Simulation summary

Calculations on He at a vacancy trap on the Co sublattice of CoSi2 (No. 225) (helium with 8 Si and 5 Co in its coordination shell) with DFT (r2SCAN) yield a minimum He-Si distance of 2.35 angstrom, a minimum He-Co distance of 2.64 angstrom, a d(He–nearest occupied ideal Si site) of 2.29 angstrom and a separation between the helium atom and the closest vacant cobalt lattice site of 2.6 angstrom.